crystal; symmetry; theory; net moment [μB per atom]
Sn2W8Se13S16; P-1; r2SCAN+rVV10; 0.0